Computed values

Formula; Symmetry; Functional; Formation energy [eV atom⁻¹]
NiYC; P4/mmm; r²SCAN; -0.4
RbNaSe; P4/nmm; r²SCAN+rVV10; -1.3